DFT results

At the TM level, Ti₂MoCo₂IrSi₃ (space group Pm) shows a density of states within about 0.4 eV of the Fermi energy of 0.736 states/eV per atom.
At the HISS level, the (010) surface of CoCuInBi intermetallic (space group Pmc2₁) (11.0 Å film) shows a work function φ of 4.46 eV.
According to WC, a (001) film of Sr2SbBr (about 10 Å thick ({100} on the underlying cubic axes), with As for the outermost Sb) has an E_vac − E_VBM of 3.49 eV.
According to r2SCAN0, KLaGeSe₄ (space group P2₁) has a theoretical largest gap near EF of 3.654 eV and a theoretical highest occupied to lowest unoccupied eigenvalue gap of 3.654 eV.
At the HSE06 hybrid DFT level, the (100) surface of Ga5PSb4 (space group Imm2) (8.5 Å film) shows an electron affinity χ of 3.72 eV.
At the HISS+SOC level, the (11-20) surface of Ti2Ge (space group P63/mmc) (13.4 Å film) (remark: doubtful: it includes the strain energy of another functional's geometry) shows a γ_surf of 1.96 J/m².
According to MACE-MPA-0 (machine-learned potential), substitutional Te on the P site (Te_{P}) in AsP (space group R-3m) (1 in 26) (remark: doubtful: it includes the strain energy of another functional's geometry) has a substitution energy E_sub of 0.49 eV.
According to r2SCAN+SOC, substitutional Tl on the Al site (Tl_{Al}) in TiNi₂Al intermetallic (space group P6₃/mmc) (1 in 8) has a substitution energy E_sub of 2.07 eV.
According to r2SCAN+D4, Ga₂Al₂P₃As(11-20) surface (space group P3m1) (7.8 Å film) has a γ_surf of 0.93 J/m².
According to DFT (PBEsol), a (110) film of Zr2TiCu (about 11 Å thick, with Au for the outermost Cu) has a density of states within about 0.2 eV of the Fermi energy of 1.162 states/eV per atom.
At the PET-OMAD-S (machine-learned potential) level, substitutional Zr on the Ti site (Zr_{Ti}) in Ti₆PdSn intermetallic (space group Pm-3) (1 in 24) shows a substitution energy E_sub of 0.14 eV.
At the mBEEF level, InGa₂BAs₄(010) surface (space group Cm) (5.9 Å film) shows an E_vac − E_VBM of 5.38 eV.